| Compound | Space group | Case | Functional | Theoretical VBM–CBM gap [eV] |
|---|---|---|---|---|
| SrIn2P2 | R-3m | (11-20) surface, 4.1 Å film | HSEsol | 1.7 |